Benchmark for TbB6 (Pm-3m)

Bulk modulus
- lab: 205 GPa (single crystal, 200 K, ultrasonic)
- calculated, r2SCAN: 182 GPa

C44
- lab: 39 GPa (single crystal, 200 K, ultrasonic)
- calculated, r2SCAN: 44.5 GPa

Density
- lab: 5.37 g/cm³ (cubic, theoretical density from lattice)
- lab: 5.39 g/cm³
- lab: 5.386 g/cm³ (X-ray density, nominal MB6, X-ray lattice constants)
- calculated, r2SCAN: 5.44 g/cm³
- calculated, PBEsol: 5.445 g/cm³

Debye temperature
- lab: 690 K
- calculated, r2SCAN: 639 K

C11
- lab: 506 GPa (single crystal, 200 K, ultrasonic)
- calculated, r2SCAN: 487 GPa

Lattice constant a
- lab: 4.102 Å (cubic, CsCl type)
- lab: 4.105 Å (cubic)
- calculated, PBEsol: 4.086 Å

C12
- lab: 55 GPa (single crystal, 200 K, ultrasonic)
- calculated, r2SCAN: 29.6 GPa